Calculated properties

Q: What does PW6B95-D3(BJ)//ωB97X-D3(BJ) give for the gas-phase ligand exchange Nb((CH3)3CN)(N(CH3)2)3 + SiH2I2 → Nb((CH3)3CN)(N(CH3)2)2I + SiH2IN(CH3)2 (remark: not checked against measurements)?
A: The H(TS) − ΣH(isolated starting reactants) at 298 K for step 2 of 2 on the singlet path is -49.2 kJ/mol.

Q: What does PW6B95-D3(BJ)//ωB97X-D3(BJ) give for the exchange reaction MoO2F2(g) + TiCl4(g) → MoO2ClF(g) + TiCl3F(g) (remark: not checked against measurements; DFT didn't confirm the whole path; a lower saddle may exist)?
A: The H(TS) − ΣH(isolated starting reactants) at 298 K for step 2 of 2 on the singlet path is -20.4 kJ/mol.

Q: What does ωB97M-V//ωB97X-D3(BJ) give for the gas-phase oxidative addition TaHCp2 + N2H4 → TaH(NH2)2Cp2 (remark: this method missed its lab check on activation energies; strong spin-orbit coupling is left out)?
A: The enthalpy of the transition state at 298 K relative to the separated reactants for step 2 of 2 on the triplet pathway is 159.3 kJ/mol.

Task: estimate the r2SCAN-D4//ωB97X-D3(BJ) result for the gas-phase oxidative addition of Si2H6 to RhCl3 to form Rh(SiH3)2Cl3 (remark: the same calculation in ωB97M-V missed its lab check on activation energies; a ground state's spin is unsure; one step's saddle wasn't found in DFT).
Answer: enthalpy of the transition state at 298 K relative to the separated reactants for step 2 of 2 on the triplet pathway -120.0 kJ/mol

Q: What does r2SCAN-D4//ωB97X-D3(BJ) give for the gas-phase formation of CH3Si(CH3)2PH2 and HCl from SiCl(CH3)3 and PH3 by protonolysis (remark: the same calculation in ωB97M-V missed its lab check on activation energies)?
A: The H(TS) − ΣH(isolated starting reactants) at 298 K for step 1 of 2 on the singlet path is 126.4 kJ/mol.

Task: estimate the r2SCAN-D4//ωB97X-D3(BJ) result for the gas-phase silylation Rh(EtCp)(cod) + SiH4 → Rh(SiH3)(cod) + EtCpH (EtCpH: 1-ethylcyclopentadiene, cod: 1,5-cyclooctadiene) (remark: not checked against measurements; part of the path wasn't followed, so the barrier may be higher; a lower saddle may exist).
Answer: H(TS) − ΣH(isolated starting reactants) at 298 K for step 1 of 2 on the singlet path 108.5 kJ/mol

Q: What does ωB97M-V//ωB97X-D3(BJ) give for the homogeneous gas reaction VOCl3 + SiCl2 → VO(SiCl3)Cl2 (bond insertion) (remark: this method missed its lab check on activation energies; part of the path wasn't followed, so the barrier may be higher)?
A: The Δ‡H at 298 K referenced to the separated reactants (singlet reaction path) is 1.0 kJ/mol.

Task: estimate the PBE0-D3(BJ)//ωB97X-D3(BJ) result for the gas-phase silylation Rh(hfac)(CO)2 + SiHCl3 → Rh(SiCl3)(CO)2 + Hhfac (Hhfac: hexafluoroacetylacetone (enol), hfac: hexafluoroacetylacetonate) (remark: not checked against measurements).
Answer: H(TS) − ΣH(isolated starting reactants) at 298 K for step 2 of 2 on the singlet path 84.7 kJ/mol